Computed values

| Crystal | Space group | Case | Functional | Remark | Result |
|---|---|---|---|---|---|
| Ga2Al3P2As3 (11-20) | R3m | 5.9 Å film | PBEsol | - | ionization energy 5.4 eV |
| C54-titanium disilicide (010) | - | 10.2 Å film | PBEsol | - | surface energy 2.2 J m-2 |
| MgZn2S2Se | P3m1 | neutral Se-on-S antisite (next to 3 Mg and 1 Zn), 24-atom cell, from the pure elements | PBE | - | defect formation energy 0.4 eV |
| aluminum tantalum vanadium oxide (Al2TaVO8) | Cm | neutral vacant oxygen site (site 7 of 8), 36-atom cell, from the pure elements | r2SCAN | doubtful: it includes the strain energy of another functional's geometry | defect formation energy 4.2 eV |